r2SCAN+U+rVV10 predicts that Na₆VI₈ (#225) has a mean spins with what they induce (V) of 3 μB.

r2SCAN predicts that Sr₂Ir₄InSn₃ (#115) has a mean Bader charge (Sr) of 1.44 e, a mean Bader charge (Ir) of -1.23 e, a mean Bader charge (In) of 0.56 e and a mean Bader charge (Sn) of 0.50 e.

r2SCAN gives La₄Ir₃Pd (#25) a nearest neighbours (Ir–Pd) of 2.88 Å and a nearest neighbours (La–Ir) of 2.95 Å.

r2SCAN shifted to the HSE06 gap predicts that SmGdO2S (P3m1) has a refractive index at long wavelengths of 2.18, an electronic permittivity of 4.77, a refractive index at 589 nm of 2.24, a birefringence at long wavelengths of 0.004, a birefringence at 589 nm of 0.003 and a Abbe number of 28.